* triclinic C11H7Cl3N2O (space group P-1, triclinic): r2SCAN+rVV10 formation energy -0.09 eV per atom
* tetragonal ordered Cs0.5K0.5Au2P (space group I-4m2, tetragonal): r2SCAN+rVV10 formation energy -0.38 eV per atom
* Sr2AlGe (space group P21/m): r2SCAN meta-GGA formation energy -0.52 eV per atom
* monoclinic CaErAgTe3 (space group P2_1/m, monoclinic): r2SCAN+rVV10 formation energy -1.34 eV per atom
* ZrIn2Al (space group I-4m2): r2SCAN meta-GGA formation energy -0.33 eV per atom
* orthorhombic LaAuZn3 (space group Cmcm, orthorhombic): r2SCAN meta-GGA formation energy -0.51 eV per atom
* CaNi5Si3 (space group Cmcm): r2SCAN meta-GGA formation energy -0.60 eV per atom
* orthorhombic Hf3Fe4P4 (space group Immm, orthorhombic): r2SCAN meta-GGA formation energy -0.82 eV per atom
* BaPtSi2 (space group R-3m): r2SCAN meta-GGA formation energy -0.78 eV per atom
* Fe11Ti5O24 (space group P1): r2SCAN+U formation energy -2.24 eV per atom
* rhombohedral YCr6S8 (space group R-3, rhombohedral): r2SCAN meta-GGA formation energy -1.10 eV per atom
* fresnoite-type Na2VO(P2O7): r2SCAN+U formation energy -2.48 eV per atom
* MnO(PO4) (space group C2/c): r2SCAN+U formation energy -1.84 eV per atom
* Nd4S3Br6 (space group C2/c): r2SCAN+rVV10 formation energy -2.28 eV per atom
* triclinic C10H9I3N2 (space group P-1, triclinic): r2SCAN+rVV10 formation energy -0.04 eV per atom
* orthorhombic Er2YbS4 (space group Pnma, orthorhombic): r2SCAN meta-GGA formation energy -2.43 eV per atom
* orthorhombic V3Ni4Pt4 (space group Immm, orthorhombic): r2SCAN meta-GGA formation energy -0.40 eV per atom
* orthorhombic ScVSb (space group Pnma, orthorhombic): r2SCAN meta-GGA formation energy -0.64 eV per atom
* tetragonal UNiP2 (space group I4/mmm, tetragonal): r2SCAN meta-GGA formation energy -0.93 eV per atom
* Na3Sc3TeSe8 (space group R-3m): r2SCAN+rVV10 formation energy -1.48 eV per atom
* cubic ordered Ta0.5Nb0.5Cr2 (space group F-43m, cubic): r2SCAN meta-GGA formation energy 0.10 eV per atom
* orthorhombic Sr2La2CuMnO8 (space group Pmmm, orthorhombic): r2SCAN+U formation energy -2.79 eV per atom
* orthorhombic In7Sn5 (space group Pmm2, orthorhombic): r2SCAN meta-GGA formation energy 0.10 eV per atom
* orthorhombic CrSCl (space group Pmmn, orthorhombic): r2SCAN+rVV10 formation energy -1.30 eV per atom